AgMnSc<sub>2</sub>C in No. 123, [001], [110] shear strain component = +2.25%
functional: DFT (PBEsol)
net spin moment: 0.00 μ_B/atom